Computed values

formula  space group  method  result
Rb2Y2USe6  #12  r2SCAN+rVV10  mean Bader effective charge Q$_{B}$ of Rb 0.81 e; mean Bader effective charge Q$_{B}$ of Y 1.97 e; mean Bader effective charge Q$_{B}$ of U 2.01 e; mean Bader effective charge Q$_{B}$ of Se -1.26 e
Sc-Mg-Zn compound Sc$_{5}$Mg$_{4}$Zn  P4/mmm, #123  DFT (r2SCAN)  mean Bader effective charge Q$_{B}$ of Sc 1.02 e; mean Bader effective charge Q$_{B}$ of Mg -0.76 e; mean Bader effective charge Q$_{B}$ of Zn -2.03 e
Ca-Pd-Zn compound Ca$_{2}$Pd$_{2}$Zn  C2/c, #15  DFT (r2SCAN)  mean Bader effective charge Q$_{B}$ of Ca 1.35 e; mean Bader effective charge Q$_{B}$ of Pd -1.23 e; mean Bader effective charge Q$_{B}$ of Zn -0.23 e
Fe-Co-Pt compound FeCo$_{5}$Pt$_{6}$  Immm, #71  DFT (r2SCAN)  mean Bader effective charge Q$_{B}$ of Fe 0.87 e; mean Bader effective charge Q$_{B}$ of Co 0.56 e; mean Bader effective charge Q$_{B}$ of Pt -0.61 e